Relaxed structures from a DFT study of an ordered monolayer of the alkyne C14H26 (R-C≡CH → RCC* + ½ H2, R = dodecyl) on bare RuAl(110)

They can include metastable forms, forms that only their symmetry keeps from distorting, and reference structures, such as a clean host or a free molecule. Many lattices were held, and may come from another functional. Learned potentials proposed many of the starting structures, and made any amorphous part.

A slab (20 Al and 20 Ru atoms), relaxed in rev-vdW-DF2 with the first 20 atoms held:
40
Lattice="-8.9303 8.4196 0 -2.9768 -4.2098 0 0 0 42" pbc="T T F"
Ru -2.977 -2.105 1
Al -4.465 0 1
Al -1.488 0 1
Ru -8.93 2.105 1
Ru -5.954 2.105 1
Ru -2.977 2.105 1
Al -10.419 4.21 1
Al -7.442 4.21 1
Al -4.465 4.21 1
Ru -8.93 6.315 1
Al -4.465 -2.105 3.105
Al -1.488 -2.105 3.105
Ru -5.954 0 3.105
Ru -2.977 0 3.105
Ru 0 0 3.105
Al -7.442 2.105 3.105
Al -4.465 2.105 3.105
Ru -8.93 4.21 3.105
Ru -5.954 4.21 3.105
Al -7.442 6.315 3.105
Ru -2.976 -2.107 5.208
Al -4.467 -0.003 5.202
Al -1.487 -0.003 5.2
Ru -8.93 2.106 5.208
Ru -5.953 2.101 5.21
Ru -2.976 2.101 5.208
Al -10.418 4.209 5.202
Al -7.439 4.209 5.207
Al -4.467 4.207 5.209
Ru -8.93 6.313 5.208
Al -4.462 -2.095 7.34
Al -1.49 -2.109 7.34
Ru -5.943 0.01 7.315
Ru -2.972 0.005 7.31
Ru -0.004 -0.001 7.313
Al -7.446 2.103 7.344
Al -4.455 2.118 7.344
Ru -8.936 4.207 7.313
Ru -5.958 4.21 7.32
Al -7.448 6.314 7.339
